| formula | space group | theory | B0 [GPa] |
|---|---|---|---|
| InLa4CsTe4 | P2/m | r²SCAN+rVV10 | 40 |
| Cu2SrSiSe4 | I-42m | r2SCAN | 52 |
| WTiLiSbO8 | P-421m | r2SCAN | 133 |
| ScHf7Au8In8 | F-43m | r2SCAN | 121 |
| Zr2HfGe | P42/n | r2SCAN | 120 |
| GaAg2BO4 | I-4 | r2SCAN | 153 |
| BeZnMg2Te4 | I-4 | r²SCAN+rVV10 | 47 |
| ordered MgTe0.2Se0.8 | I4/m | r²SCAN+rVV10 | 64 |
| FeNi5Ge3 | P63/mcm | r2SCAN | 179 |
| Tc3Lu2Ge | P63/mmc | r2SCAN | 165 |
| Sr4AgTe5 | P3m1 | r2SCAN | 34 |
| Rh2FeTc5 | Amm2 | r2SCAN | 281 |
| NaInN | P63/mmc | r2SCAN | 27 |
| CoNi3La8O16 | C2/m | r²SCAN+U | 135 |
| M-yttrium tantalate | - | r2SCAN | 163 |
| NbTi3LaN5 | Pmmn | r2SCAN | 239 |
| ordered In0.8Al0.2N | C2221 | r2SCAN | 152 |
| InCoY2 | Cmcm | r2SCAN | 61 |
| Ti4Mg2N3 | R-3m | r2SCAN | 134 |
| Mg3SiPo | R-3m | r²SCAN+rVV10 | 31 |
| ordered ZrSe0.5S1.5 | R-3m | r²SCAN+rVV10 | 46 |
| MnBi10Te7 | C2/m | r²SCAN+rVV10 | 36 |
| GeSi3C4 | P63mc | r2SCAN | 218 |
| Er4Os7Ge6 | Im-3m | r2SCAN | 188 |